Computed values

Calculations on the initial uptake of AlCl3 after the inhibitor (dimethylamino)trimethylsilane (100 Pa; a full layer wherever it stays) on clean Cu(111) vs. SiOCH modelled as methylated a-SiO$_{2}$ with 2.8 Si-CH$_{3}$/nm² and 1.4 OH/nm² (precursor at 10 Pa) with transition-state theory on rev-vdW-DF2//r2SCAN+rVV10 (no better than guessing on published processes) (remark: this method missed its lab check on sticking probabilities; first steps on ideal surfaces, not a film's selectivity; one patch of a glass that a learned potential made; the limits are for a further step that takes 1 s or no time; the slab may have a lower form; this approach missed its lab check on selectivity; uptake on Cu(111) may be too high) yield a lower limit of log10 of the uptake-rate ratio Cu(111)/SiOCH at 150 °C of 5.0, a lower limit of log10 of the uptake-rate ratio Cu(111)/SiOCH at 250 °C of 2.0, a lower limit of log10 of the uptake-rate ratio Cu(111)/SiOCH at 350 °C of -0.1, an upper limit of the common logarithm of the uptake rate on Cu(111) divided by that on SiOCH, 150 °C of 8.7, an upper limit of the common logarithm of the uptake rate on Cu(111) divided by that on SiOCH, 250 °C of 8.0 and an upper limit of the common logarithm of the uptake rate on Cu(111) divided by that on SiOCH, 350 °C of 7.5.